{"formula": "diamond cubic silicon", "case": "complex of a substitutional Zn atom and a substitutional Ge atom, charge +1, spin 3/2, about C3v symmetry, nucleus: Si with 4 Si at 2.36 Å, 5.92 Å from the atom with the most spin, mean of 3 alike", "xc": "HSE06", "remark": "the ground state is unsure; probably depends on the cell's size; sensitive to the k-mesh; the isotropic part lacks core polarization", "isotropic ²⁹Si hyperfine coupling a [MHz]": -2.86, "axial ²⁹Si hyperfine coupling b (A∥ = a + 2b) [MHz]": -1.68}